Computed values

LiYbBO3 (P21/c) by r2SCAN -> quadrupole coupling size (B) 2.52 MHz, highest NQR line (B) 1.26 MHz